Calculated properties

compound	space group	system	theory	remark	formation energy per atom [eV/atom]
Mo2SeTe7W2	#156	-	HSE06	doubtful: it includes the strain energy of another functional's geometry	-0.27
Sc2Ni4AlSi3	P-4m2	-	BEEF-vdW	-	-0.72
TiCu2Al	P4/mmm	-	LDA	doubtful: it includes the strain energy of another functional's geometry	-0.20
BiBr5Sr4	#12	-	mBEEF	-	-2.11
Ge2NiV2	#12	-	AM05	doubtful: it includes the strain energy of another functional's geometry	-0.23
Co2Se3	R-3	-	HSE06	doubtful: it includes the strain energy of another functional's geometry	-0.40
HgS4TeZn4	#44	-	PBEsol	-	-0.59
Ga5SnSr5	#187	-	WC	doubtful: it includes the strain energy of another functional's geometry	-0.52
Mg6SSe2Te3	#6	-	r²SCAN	doubtful: it includes the strain energy of another functional's geometry	-1.27
Al2Co4GaMn	#47	-	PET-OMat-S (machine-learned potential)	-	-0.39
CoIrMnSn	#216	-	PBEsol	-	-0.11
PbSnTe4Zn2	#12	-	MS-PBEl	doubtful: it includes the strain energy of another functional's geometry	-0.20
Co3Ga2Ge	#65	ferromagnetically ordered	PBEsol	-	-0.28
Pb3SnSeTe2S	C2	-	PBEsol	-	-0.40
Li3SSe3V	#160	-	r²SCAN	-	-1.16
Li2S3SeTa2	#156	-	LDA	-	-1.38
Cu2Fe5Pd	#44	-	r²SCAN	doubtful: it includes the strain energy of another functional's geometry	0.15
Au5In2Sn2	#164	-	PBEsol	-	-0.11
LuMg3N3O3Y2	#12	-	r²SCAN	-	-2.33
C3Hf5NbTa	#156	-	MACE-MPA-0 (machine-learned potential)	-	-0.44
AlBi4In4P	#44	-	SCAN+rVV10	doubtful: it includes the strain energy of another functional's geometry	-0.07
Sc2Sn2Te5	#164	-	LAK	doubtful: it includes the strain energy of another functional's geometry	-0.69
AlRh4Sc2Zn	#166	-	r2SCAN+rVV10	-	-1.01
FeNiSi	P63/mmc	-	mBEEF	doubtful: it includes the strain energy of another functional's geometry	-0.35